Crystal, Space group, System, Method, Mean atomic volume [Å³/atom]
C3Na2O6Ti6, C2/m, -, r2SCAN meta-GGA, 11.1
Hf2O5SeZr, P21/c, -, r²SCAN+rVV10, 12.3
Ho2MgO6Zr, P21/c, -, HSE06 hybrid DFT, 12.1
SrNb4C4, I4/m, -, r2SCAN meta-GGA, 14.4
B8Hf2Hg2Sc3, P-3m1, -, r2SCAN meta-GGA, 12.3
Ru8Sn5Ta3, Cm, -, r2SCAN meta-GGA, 16.6
In23MoS48Sc8, R3, -, r2SCAN meta-GGA, 21.9
CaGa2Nd2O7, Cmc21, -, r2SCAN meta-GGA, 12.3
O4Ti3, I4/mmm, -, r2SCAN meta-GGA, 9.9
CN2Pt2Ti4, P-3m1, -, r2SCAN meta-GGA, 11.8
BePt4Zn3, P4/mmm, -, r2SCAN meta-GGA, 13.4
ordered Hf0.5Ti0.5O2, P2/c, no spin, r2SCAN meta-GGA, 11.1
Al9Ba2Ir9, P4/nmm, -, r2SCAN meta-GGA, 17.1
Ac2Th, I4/mmm, -, r²SCAN+rVV10, 39.4
NaCaSn3GeAs4, Pm, -, r²SCAN+rVV10, 24.6
AsF12Li2Sb, R-3, -, r²SCAN+rVV10, 11.5
Ba2Ag3C8, R-3m, -, r²SCAN+rVV10, 17.1
Gd8AgGa7O24, P21/m, -, r2SCAN meta-GGA, 11.5
As16Co7CuO48, C2/m, -, HSE06 hybrid DFT, 9.9
SbScZnZr5, C2, -, r²SCAN+rVV10, 22.2
N9Sc8Th, I4/mmm, -, r2SCAN meta-GGA, 12.2
K8OSe3, I4/mmm, -, SCAN, 32.7
Al2Os, P6222, -, r2SCAN meta-GGA, 13.8
Al2In7K7S16, P1, -, r²SCAN+rVV10, 26.7